First-principles data

DFT-HSE06 predicts that a Sc substitutional on C in 4H-silicon carbide (space group P6_3mc) (site 2b at 1/3 2/3 0.44) (remark: further charges may be stable) has a free-to-bound emission linewidth at 300 K (hole capture in charge state -1) of 0.42 eV.
r²SCAN with HSE06 band edges predicts that an O self-interstitial in n = 2 Ruddlesden–Popper Sr3Ti2O7 has a ZPL energy for hole capture by the -2 charge state of 2.06 eV, a lattice relaxation energy for hole capture by the -2 charge state of 1.06 eV, a mean phonon energy ħω for hole capture at q = -2 of 41 meV, a lower bound on the HR factor for hole capture at charge -2 of 25.8, a crossing-point barrier for nonradiative multiphonon hole capture by the center in charge state -2 of 0.23 eV and a PL band maximum ħω_max for radiative capture of a VBM hole in charge state -2 of 0.99 eV.